First-principles data

We ran PBEsol on HSE06 geometries on a Pt substitutional on Si in 3C-SiC (F-43m) (3C polytype, charge -1, spin 3/2, about Td symmetry, nucleus: C with 4 Si at 1.89 Å, 5.66 Å from the atom with the most spin, mean of 12 alike) and found that its A_iso(¹³C) is 1.44 MHz, its axial component b of the carbon-13 hyperfine tensor (A∥ = a + 2b) is 0.10 MHz and its Voronoi atomic spin population ρ is 0.002 electrons.
When a substitutional Ge impurity adjacent to a substitutional B impurity in diamond (C) (charge 0, spin 1/2, about C3v symmetry, nucleus: C with 4 C at 1.53 to 1.54 Å, 3.69 Å from the atom with the most spin, mean of 3 alike) is calculated with DD-PBE0 on HSE06 geometries, the A_iso(¹³C) is 8.11 MHz, the axial component b of the carbon-13 hyperfine tensor (A∥ = a + 2b) is 1.87 MHz and the Voronoi atomic spin population ρ is 0.013 electrons.